Computed values

ScRh4In3 in Im-3m / r2SCAN / volume per atom: 16 A^3/atom
RbSb3Se5 in Pnma / r2SCAN+rVV10 / static relative permittivity: 57
C4H3ON in P-1 / r2SCAN+rVV10 / ρ: 1.72 g/cm3 / energy relative to the most stable decomposition products: 185 meV/atom / E_coh: 5.32 eV/atom
BaPbW2O8 in P2 / r2SCAN / r2SCAN-calculated ε_inf: 4.18
KSrNb2O6 in P4/mmm / r2SCAN / net spin moment: 0.0 Bohr magnetons per atom
Ti2CH in R-3m / PBE / formation enthalpy: -0.7 eV/atom
zinc-blende InSb in F-43m / r2SCAN+rVV10 / ρ: 5.67 g/cm3 / energy relative to the most stable decomposition products: -183 meV/atom / E_coh: 2.92 eV/atom [lab value: density 5.775 g/cm³ (cubic, 300 K), cohesive energy 523 kJ/mol, or 2.71 eV per atom]
Pd2Sn in P6_3/mmc / PBE / ρ: 10.64 g/cm3 / energy relative to the most stable decomposition products: 25 meV/atom / E_coh: 4.03 eV/atom / DOS at the Fermi level: 0.47 per eV per atom [lab value: Pd2Sn (paolovite, Pnma): density 11.08 g/cm³ (calculated from cell, X-ray)]